* Si(100)-(2×1) with the dangling bond of every dimer atom saturated by one H, O atom (bonded to 2 Si of the surface) of reacted N2O (split into N2 (with no bond to the surface) and O (on Si)), coverage 0.85 per nm²: r²SCAN ΔSCF on r²SCAN+rVV10 geometries (remark: not checked against measurements; other products may be lower) ΔE_B(O 1s) relative to N-bonded O in N2O gas -5.81 eV, initial-state part of BE(O 1s) − BE(1s of N-bonded O in N2O gas) -2.46 eV, final-state contribution to the O 1s core-level shift relative to O bonded to N in gas-phase N2O -3.35 eV
* amorphous InGaZnO4 generated with a cooling rate of 3 K/ps, random atom, defect-free: HSE06 ΔSCF on r²SCAN geometries (remark: not checked against measurements; a learned potential made the glass) O 1s core-level shift (CLS) from the mean O 1s binding energy of the defect-free film, averaged over the 3 sites with 1 Ga and 3 Zn nearest neighbours 0.11 eV, O 1s core-level shift (CLS) from the mean O 1s binding energy of the defect-free film, averaged over the 5 sites with 2 In and 1 Ga nearest neighbours -0.29 eV, ΔE_B(O 1s) relative to the O average in the defect-free film (mean of the 4 sites coordinated to 2 In, 1 Ga and 1 Zn) -0.13 eV, O 1s core-level shift (CLS) from the mean O 1s binding energy of the defect-free film, averaged over the 3 sites with 3 In and 1 Ga nearest neighbours 0.11 eV, O 1s core-level shift (CLS) from the mean O 1s binding energy of the defect-free film, averaged over the 6 sites with 1 In and 2 Ga nearest neighbours 0.20 eV, ΔE_B(O 1s) relative to the O average in the defect-free film (mean of the 6 sites coordinated to 1 In, 1 Ga and 1 Zn) -0.15 eV